DFT results

1. monoclinic SnCl$_{2}$ in C2/m, No. 12: r2SCAN+rVV10 lattice constant a 12.28 Å, b 4.167 Å, cell parameter along the c axis 9.517 Å, ρ 3.882 g/cc, mean NN distance 2.735 Å, angle between the a and c axes of the conventional cell 91.65 degrees [expt.: SnCl2 (Pnma): density = 3.951 g/cm³]
2. antiperovskite La$_{3}$CSn: DFT-LDA calculated bandgap 0.00 eV
3. InGeCrF6 in P3: TPSSh largest local magnetic moment (spin contribution) 2.846 μB
4. hexagonal MoW$_{3}$Se$_{8}$ in P-6m2, No. 187: r2SCAN+rVV10 lattice constant a 3.301 Å, cell parameter along the c axis 26.27 Å, ρ 8.567 g/cc, mean NN distance 2.530 Å, shortest bond length from Se to its first coordination sphere 2.527 Å, largest Se–ligand distance in the first coordination shell 2.531 Å
5. tetragonal Mn$_{2}$P in I4/mcm, No. 140, sheared by +3.6% between the [001] and [110] axes: MS-PBEl DOS within ~0.2 eV of E$_{F}$ 1.001 states/eV per atom, elastic strain energy 6.509 meV/atom, shear stress σ$_{s}$ 5.257 GPa
6. tetragonal Sn$_{2}$Ba$_{3}$S$_{7}$ in I4/mmm, No. 139: DFT (PBEsol) elastic stiffness constant C$_{33}$ 106.3 GPa, elastic stiffness constant C$_{44}$ 18.68 GPa, ν$_{VRH}$ 0.323, polycrystalline P-wave velocity 4.204 km s⁻¹, transverse elastic wave velocity in the polycrystal 2.148 km s⁻¹, Debye temperature from elastic wave velocities 241.9 K
7. rhombohedral AlPt$_{2}$La in R-3m, No. 166: mBEEF cell volume per atom 20.5 Å³ per atom
8. LiZrSe2 in P-3m1: PET-MAD-S 1.6 (machine-learned potential) ΔE$_{f}$ -1.57 eV/atom